| Formula | System | Method | Remark | Result |
|---|---|---|---|---|
| amorphous gallium-zinc oxide (2:1 Ga:Zn) | O atom (bonded to 2 Ga and 1 Zn; 3.86 Å from the defect) at interstitial H (charge -1; as a hydroxyl; nearest metals Ga at 2.3 Å, Zn at 2.4 Å, Ga at 2.5 Å, Ga at 2.5 Å and Zn at 2.7 Å) | HSE06 on r2SCAN geometries | such values missed their lab check; a learned potential made the glass; metals trap two of the electrons; includes a lasting rearrangement of the glass | quadrupole coupling C_Q of ¹⁷O 5.60 MHz |
| I-precovered (6.8 nm⁻²), Al-terminated θ-CuAl2(001) with adsorbed HI | surface cell area 1.46 nm² | RPBE//rev-vdW-DF2 | the same calculation in rev-vdW-DF2 missed its lab check on clean surfaces | adsorption energy (negative if bound) 0.09 eV |
| amorphous gallium-zinc oxide (5:1 Ga:Zn) | O atom (bonded to 3 Ga and 1 Zn; to 3 Ga without the defect; 2.86 Å from the defect) at an O vacancy holding two H (charge 0; as two H on metals; the missing O was bonded to 3 Ga; nearest metals Ga at 1.9 Å, Ga at 2.1 Å, Ga at 2.6 Å, Ga at 3.0 Å and Ga at 3.4 Å) | LAK on r2SCAN geometries | such values missed their lab check; a learned potential made the glass | quadrupole coupling C_Q of ¹⁷O -3.35 MHz |
| regular O atom near the interface of SiO2 on Si0.75Ge0.25(001) strained to Si | 0.5 Å into the amorphous SiO2 from interface 2, total charge +1, reaction: H in a bond of the channel → H on the interface's O | r2SCAN + transition-state theory with a kT/h prefactor | one path at one site in one model; an end point may not be fully relaxed; the reactants have a lower arrangement; not checked against measurements | log10 of the zero-point-corrected forward rate per second (at 125 °C) -1.7; log10 of the zero-point-corrected forward rate per second (at 400 °C) 4.5 |
| m-HfO2 | tin-for-hafnium substitution next to a silicon-for-hafnium substitution, lowest-energy configuration for each charge state | HSE06 | not checked against measurements | change in formation energy at a hydrostatic volume change of -1.5% (charge 0) 35 meV; change in formation energy at a hydrostatic volume change of +1.5% (charge 0) -47 meV; change in formation energy at -2% biaxial strain in the (001) plane (charge 0) -505 meV; change in formation energy at +2% biaxial strain in the (001) plane (charge 0) 225 meV; change in formation energy at -1% strain under uniaxial stress along [100] (charge 0) -49 meV; change in formation energy at +1% strain under uniaxial stress along [100] (charge 0) 49 meV |
| unsupported 6-cation-layer Hf0.5Zr0.5O2 (001) slab cleaved from the antipolar Pbca phase | (hkl) relative to a 10.0 Å × 5.2 Å × 5.1 Å cell, planes alternately Hf and Zr, adsorbate-free, 1 Sr on Hf sites with 1 V_O per 53 Å² cell, dopants in the first cation layer | LDA on r2SCAN+rVV10 geometries | the same calculation in r2SCAN+rVV10 missed its lab check; the doped film is only metastable with the dopants in the middle; includes a rearrangement of a face with the dopants in the middle | segregation energy from the film's middle (negative if favorable) -2.026 eV per Sr |
| Si2N2O/Si(001) stack | Si atom (bonded to 1 O at 1.66 Å and 3 Si at 2.41 to 2.47 Å; 1.4 Å from the defect's centre; 0.6 Å into the Si from the interface) at an O vacancy (charge 0; 0.1 Å into the Si from the interface) in a stack | r2SCAN ΔSCF on HSE06 geometries | atoms' shifts narrowly missed their lab check; one small model of the interface; the frozen core made Si's shifts 12% too large in test molecules | core-level Si 2p binding-energy shift (relative to the mean line inside the Si without the defect) 1.54 eV |
| H/Si(100)-(2×1) at 1 ML coverage (one H on each dimerized Si) | band of the rock of CH3 bonded to N (the 2nd highest in wavenumber of 3 such; one mode per cell) at the reacting site after the step Si-H* + Mo(NtBu)2(NMe2)2 → Si-Mo(NtBu)2(NMe2)* + HNMe2, cell area 1.2 nm² | rev-vdW-DF2 | the product may have lower forms | harmonic wavenumber 1102 cm-1 |